Computed values

formula; symmetry; case; functional; remark; result
CaSc4Zn5; P4/mmm; (1 0 1) slab, 13.2 Å film; LDA; -; density of states within about 0.2 eV of the Fermi level 1.025 states/eV per atom
Sc5Ge3; P63/mcm; Hf_Sc (8-fold site), 1 in 20; optB88-vdW; -; density of states within about 0.4 eV of the Fermi level 0.704 states/eV per atom
YbNi2P2; I4/mmm; (1 0 0) slab, 11.5 Å film; PBEsol; -; computed band gap 0.00 eV
Li2SnGeS4; Cm; Sb substituting for Ge, 1 in 4; LDA; -; "net spin moment of the cell 0.999 μB; largest spin moment on one atom 0.142 μB"
Hf2Fe3Sn; P63/mmc; -; mBEEF; -; "density of states within about 0.4 eV of the Fermi level 0.552 states/eV per atom; spin polarisation near the Fermi level -9.91 %; largest spin moment on one atom 2.187 μB"
SrPd4In6; I-42m; -; WC; doubtful: it includes the strain energy of another functional's geometry; formation energy -0.50 eV/atom
ordered Hf0.25Zr0.75S2; R-3m; freestanding sheet, 1 layer; rev-vdW-DF2; -; formation energy -1.64 eV/atom
Cs2GeBr3Cl2I; Cm; -; PBEsol; -; volume 33.9 Å³/atom